{"formula": "AlN(10-10), with one NH2 on each top Al and one H on each top N", "case": "band of the N-H stretch of NH bonded to Al and Hf (one mode per cell) at the reacting site after the step N-H* + Hf(NMe2)4 → N-Hf(NMe2)3* + HNMe2, 0.9 nm² cell", "xc": "r²SCAN+rVV10", "remark": "noisy force constants; the product may have lower forms", "Cartesian force constant of the bonded pair projected onto the bond axis [eV/Å²]": 38.2}
{"formula": "OH-terminated amorphous SiO2 (4.1 OH nm⁻²)", "case": "band of the antisymmetric C-H stretch of CH3 bonded to N (the lower in wavenumber of 2 such; one mode per cell) at the reacting site after the step O-H* + SiMe3(NMe2) → O-SiMe2(NMe2)* + CH4, cell covering 1.5 square nanometres", "xc": "r²SCAN+rVV10", "remark": "one small patch, and a learned potential made the glass; noisy force constants; the product may have lower forms", "Cartesian force constant of the bonded pair projected onto the bond axis [eV/Å²]": 29.2}
{"formula": "hydroxylated β-Ga2O3(010) slab carrying 5.8 bridging and 5.8 terminal OH groups per square nanometer", "case": "band of the O-H stretch of OH bonded to Ga (4 modes per cell), cell covering 1.4 square nanometres", "xc": "r²SCAN+rVV10", "remark": "noisy force constants", "Cartesian force constant of the bonded pair projected onto the bond axis [eV/Å²]": 50.0}